DFT results

compound  space group  system  method  remark  formation energy per atom [eV atom⁻¹]
HfTi2N3  P-3m1  -  PET-OMAD-S (machine-learned potential)  -  -1.93
YSc2InAs4  I4/mmm, tetragonal  -  DFT-LDA  doubtful: it includes the strain energy of another functional's geometry  -1.02
TaNbCN  P31m  -  PET-OMAD-S (machine-learned potential)  -  -0.85
ZnIn2Te4  I-4, tetragonal  -  DFT (PBEsol)  -  -0.32
Pt6Ge2Si  P-6, hexagonal  -  AM05  doubtful: it includes the strain energy of another functional's geometry  -0.48
Ge4S3Se  C2/m  -  SevenNet-l3i5 (machine-learned potential)  -  -0.19
TaSe2  R-3m, rhombohedral  -  PBE+D3(BJ)  -  -0.78
Ge2BiGaTe5  P3m1, trigonal  -  DFT-LDA  -  -0.12
MoNb3S4Se4  P3m1, trigonal  -  PBE+D3(BJ)  -  -0.95
Y2PBrCl2  Pmmm, orthorhombic  -  DFT (PBEsol)  -  -1.72
InGaAlSb3  P3m1, trigonal  -  PET-OMAD-S (machine-learned potential)  -  -0.09
La2NiSnO6  P21/c, monoclinic  FM state  DFT (PBE)  -  -2.34